crystal	case	theory	remark	result
Cu + Ir system (two neutral atoms in free space)	most stable electronic state found, E = 0 for the dissociated atoms	scalar-relativistic r2SCAN	not checked against measurements; lacks spin-orbit coupling, which matters here	interaction energy at a separation of 1 Å 155.5 eV; interaction energy at a separation of 1.1 Å 94.93 eV; interaction energy at a separation of 1.2 Å 58.06 eV; interaction energy at a separation of 1.3 Å 35.38 eV; interaction energy at a separation of 1.4 Å 21.31 eV; interaction energy at a separation of 1.5 Å 12.50 eV
Pt + Hg system (two neutral atoms in free space)	most stable electronic state found, E = 0 for the dissociated atoms	scalar-relativistic Hartree-Fock	not checked against measurements; lacks spin-orbit coupling, which matters here	interaction energy at a separation of 2 Å 5.192 eV; interaction energy at a separation of 2.2 Å 1.911 eV; interaction energy at a separation of 2.4 Å 0.526 eV
an isolated pair of neutral F and Re atoms	lowest electronic state found, relative to the separate atoms	scalar-relativistic ωB97M-V	not checked against measurements	interaction energy at a separation of 0.2 Å 10505.3 eV; interaction energy at a separation of 0.25 Å 6457.1 eV; interaction energy at a separation of 0.3 Å 4166.4 eV; interaction energy at a separation of 0.35 Å 2767.1 eV; interaction energy at a separation of 0.4 Å 1907.1 eV; interaction energy at a separation of 0.45 Å 1356.7 eV
Mo + Sn system (two neutral atoms in free space)	most stable electronic state found, E = 0 for the dissociated atoms	scalar-relativistic r2SCAN	not checked against measurements	interaction energy at a separation of 0.35 Å 8309.0 eV; interaction energy at a separation of 0.4 Å 5697.1 eV; interaction energy at a separation of 0.45 Å 4074.4 eV; interaction energy at a separation of 0.5 Å 3020.3 eV; interaction energy at a separation of 0.6 Å 1737.5 eV; interaction energy at a separation of 0.7 Å 1011.8 eV
In + Hg system (two neutral atoms in free space)	most stable electronic state found, E = 0 for the dissociated atoms	scalar-relativistic ωB97M-V	not checked against measurements	interaction energy at a separation of 2.6 Å 0.091 eV; interaction energy at a separation of 2.8 Å -0.118 eV
Ag + Te system (two neutral atoms in free space)	most stable electronic state found, E = 0 for the dissociated atoms	scalar-relativistic ωB97M-V	not checked against measurements	interaction energy at a separation of 0.35 Å 9130.2 eV; interaction energy at a separation of 0.4 Å 6332.6 eV; interaction energy at a separation of 0.45 Å 4595.6 eV; interaction energy at a separation of 0.5 Å 3421.6 eV; interaction energy at a separation of 0.6 Å 1945.9 eV; interaction energy at a separation of 0.7 Å 1125.6 eV
Sn + Au system (two neutral atoms in free space)	most stable electronic state found, E = 0 for the dissociated atoms	scalar-relativistic r2SCAN	not checked against measurements	interaction energy at a separation of 0.9 Å 510.1 eV; interaction energy at a separation of 1 Å 324.2 eV; interaction energy at a separation of 1.1 Å 209.3 eV; interaction energy at a separation of 1.2 Å 136.3 eV; interaction energy at a separation of 1.3 Å 87.58 eV; interaction energy at a separation of 1.4 Å 56.06 eV
N + Tl system (two neutral atoms in free space)	most stable electronic state found, E = 0 for the dissociated atoms	scalar-relativistic MP2	not checked against measurements; lacks spin-orbit coupling, which matters here	interaction energy at a separation of 0.8 Å 172.0 eV; interaction energy at a separation of 0.9 Å 104.8 eV; interaction energy at a separation of 1 Å 64.32 eV; interaction energy at a separation of 1.1 Å 39.19 eV; interaction energy at a separation of 1.2 Å 23.37 eV; interaction energy at a separation of 1.3 Å 13.43 eV
an isolated pair of neutral Y and Cs atoms	lowest electronic state found, relative to the separate atoms	scalar-relativistic r2SCAN	not checked against measurements	interaction energy at a separation of 0.8 Å 632.0 eV; interaction energy at a separation of 0.9 Å 409.4 eV; interaction energy at a separation of 1 Å 276.9 eV; interaction energy at a separation of 1.1 Å 191.8 eV; interaction energy at a separation of 1.2 Å 134.4 eV; interaction energy at a separation of 1.3 Å 95.31 eV
Cu + Se system (two neutral atoms in free space)	most stable electronic state found, E = 0 for the dissociated atoms	scalar-relativistic CCSD(T)	not checked against measurements	interaction energy at a separation of 0.25 Å 10066.8 eV; interaction energy at a separation of 0.8 Å 290.9 eV; interaction energy at a separation of 0.9 Å 166.1 eV; interaction energy at a separation of 1 Å 97.79 eV; interaction energy at a separation of 1.1 Å 59.21 eV; interaction energy at a separation of 1.2 Å 36.13 eV
Al + Ba system (two neutral atoms in free space)	most stable electronic state found, E = 0 for the dissociated atoms	scalar-relativistic PBE0	not checked against measurements	interaction energy at a separation of 0.25 Å 7649.3 eV; interaction energy at a separation of 0.3 Å 5096.2 eV; interaction energy at a separation of 0.35 Å 3498.7 eV; interaction energy at a separation of 0.4 Å 2455.4 eV; interaction energy at a separation of 0.45 Å 1776.5 eV; interaction energy at a separation of 0.5 Å 1325.9 eV
Pd + Pd system (two neutral atoms in free space)	most stable electronic state found, E = 0 for the dissociated atoms	scalar-relativistic LDA	not checked against measurements	interaction energy at a separation of 2.4 Å -1.754 eV
an isolated pair of neutral V and Pd atoms	lowest electronic state found, relative to the separate atoms	scalar-relativistic ωB97M-V	not checked against measurements	interaction energy at a separation of 0.6 Å 988.4 eV; interaction energy at a separation of 0.7 Å 546.4 eV; interaction energy at a separation of 0.8 Å 312.5 eV; interaction energy at a separation of 0.9 Å 186.1 eV; interaction energy at a separation of 1 Å 113.8 eV; interaction energy at a separation of 1.1 Å 69.78 eV
S + Mo system (two neutral atoms in free space)	most stable electronic state found, E = 0 for the dissociated atoms	scalar-relativistic LDA	not checked against measurements	interaction energy at a separation of 1.1 Å 65.47 eV; interaction energy at a separation of 1.2 Å 40.76 eV; interaction energy at a separation of 1.3 Å 24.21 eV; interaction energy at a separation of 1.4 Å 12.96 eV; interaction energy at a separation of 1.5 Å 5.678 eV; interaction energy at a separation of 1.6 Å 1.013 eV
Ir + Pt system (two neutral atoms in free space)	most stable electronic state found, E = 0 for the dissociated atoms	scalar-relativistic r2SCAN	not checked against measurements; lacks spin-orbit coupling, which matters here	interaction energy at a separation of 1.8 Å 1.907 eV; interaction energy at a separation of 2 Å -2.388 eV; interaction energy at a separation of 2.2 Å -3.749 eV
H + Fe system (two neutral atoms in free space)	most stable electronic state found, E = 0 for the dissociated atoms	scalar-relativistic Hartree-Fock	not checked against measurements	interaction energy at a separation of 0.6 Å 35.51 eV; interaction energy at a separation of 0.7 Å 21.22 eV; interaction energy at a separation of 0.8 Å 13.18 eV; interaction energy at a separation of 0.9 Å 8.313 eV; interaction energy at a separation of 1 Å 5.147 eV; interaction energy at a separation of 1.1 Å 2.911 eV
Mn + Mn system (two neutral atoms in free space)	most stable electronic state found, E = 0 for the dissociated atoms	scalar-relativistic PBE0	not checked against measurements	interaction energy at a separation of 1.1 Å 30.67 eV; interaction energy at a separation of 1.2 Å 17.31 eV; interaction energy at a separation of 1.3 Å 10.25 eV; interaction energy at a separation of 1.4 Å 6.857 eV; interaction energy at a separation of 1.5 Å 5.502 eV; interaction energy at a separation of 1.6 Å 4.600 eV
an isolated pair of neutral K and Sb atoms	lowest electronic state found, relative to the separate atoms	scalar-relativistic ωB97M-V	not checked against measurements	interaction energy at a separation of 0.6 Å 1007.7 eV; interaction energy at a separation of 0.7 Å 597.2 eV; interaction energy at a separation of 0.8 Å 374.1 eV; interaction energy at a separation of 0.9 Å 247.0 eV; interaction energy at a separation of 1 Å 168.1 eV; interaction energy at a separation of 1.1 Å 116.0 eV
an isolated pair of neutral Ni and Ta atoms	lowest electronic state found, relative to the separate atoms	scalar-relativistic CCSD(T)	not checked against measurements; less sure, as one determinant describes the pair poorly	interaction energy at a separation of 0.8 Å 390.1 eV; interaction energy at a separation of 0.9 Å 223.6 eV
He + In system (two neutral atoms in free space)	most stable electronic state found, E = 0 for the dissociated atoms	scalar-relativistic LDA	not checked against measurements	interaction energy at a separation of 0.07 Å 11399.9 eV; interaction energy at a separation of 0.1 Å 6610.1 eV; interaction energy at a separation of 0.125 Å 4560.9 eV; interaction energy at a separation of 0.15 Å 3317.2 eV; interaction energy at a separation of 0.2 Å 1968.5 eV; interaction energy at a separation of 0.25 Å 1278.0 eV
Ca + Se system (two neutral atoms in free space)	most stable electronic state found, E = 0 for the dissociated atoms	scalar-relativistic CCSD(T)	not checked against measurements	interaction energy at a separation of 0.9 Å 183.2 eV; interaction energy at a separation of 1 Å 121.4 eV; interaction energy at a separation of 1.1 Å 80.20 eV; interaction energy at a separation of 1.2 Å 53.18 eV; interaction energy at a separation of 1.4 Å 24.79 eV; interaction energy at a separation of 1.5 Å 16.87 eV
Sc + Fe system (two neutral atoms in free space)	most stable electronic state found, E = 0 for the dissociated atoms	scalar-relativistic Hartree-Fock	not checked against measurements	interaction energy at a separation of 1.1 Å 39.98 eV; interaction energy at a separation of 1.2 Å 26.78 eV; interaction energy at a separation of 1.3 Å 18.62 eV; interaction energy at a separation of 1.4 Å 13.39 eV; interaction energy at a separation of 1.5 Å 10.21 eV; interaction energy at a separation of 1.6 Å 7.996 eV
H + Rb system (two neutral atoms in free space)	most stable electronic state found, E = 0 for the dissociated atoms	scalar-relativistic CCSD(T)	not checked against measurements	interaction energy at a separation of 0.6 Å 62.74 eV; interaction energy at a separation of 0.8 Å 25.82 eV; interaction energy at a separation of 0.9 Å 17.44 eV; interaction energy at a separation of 1 Å 12.11 eV; interaction energy at a separation of 1.1 Å 8.393 eV; interaction energy at a separation of 1.2 Å 5.772 eV
an isolated pair of neutral B and C atoms	lowest electronic state found, relative to the separate atoms	scalar-relativistic r2SCAN	not checked against measurements	interaction energy at a separation of 0.05 Å 6367.2 eV; interaction energy at a separation of 0.07 Å 4097.9 eV; interaction energy at a separation of 0.1 Å 2489.9 eV; interaction energy at a separation of 0.125 Å 1781.9 eV; interaction energy at a separation of 0.15 Å 1329.2 eV; interaction energy at a separation of 0.2 Å 794.4 eV